First-principles data

RbKSe5 (010) surface (Cm), 21.0 Å film | r2SCAN+D3(BJ) | surface energy per unit area: 0.4 J/m²
Ru3CoNi2 (010) surface (Cm), 3.9 Å film | PBEsol | electronic density of states near the Fermi level (within about 0.2 eV): 1.436 states/eV per atom | spin polarization around the Fermi energy: -6.06 % | largest single-site spin moment (m_max): 1.800 Bohr magnetons
ScRhGaAl4 (P4/mmm), substitutional indium impurity at the aluminum site, 1 in 16 | rev-vdW-DF2 (remark: doubtful: it includes the strain energy of another functional's geometry) | substitution energy: 0.8 eV
SrPb2F6 (001) surface (Immm), 12.4 Å film | r²SCAN | electron affinity (EA): 1.9 eV
SrNi4In2 (100) surface (I4/mcm), 7.8 Å film | r²SCAN | electronic density of states near the Fermi level (within about 0.2 eV): 0.875 states/eV per atom
ditantalum silicide (I4/mcm), substitutional rhenium impurity at the silicon site, 1 in 8 | r2SCAN+SOC | electronic density of states near the Fermi level (within about 0.4 eV): 0.565 states/eV per atom
TaCu2Al (P4/mmm) | TM (remark: doubtful: it includes the strain energy of another functional's geometry) | formation energy: -0.1 eV per atom
Sn2SiN4 (Imma) | DD-RSH-CAM | theoretical energy band gap: 2.4 eV